Computed values

Na11Pt2Au7 (Cm, No. 8), species: O2 by DFT (r2SCAN) → −ΔE_rxn for O2 uptake 7.54 eV per molecule, first-step O2 uptake by mass 1.2 %
chalcopyrite CuGaS2 (I-42d) by DFT (r2SCAN) → −ΔE_rxn for O2 uptake 4.04 eV per molecule, first-step O2 uptake by mass 6.1 %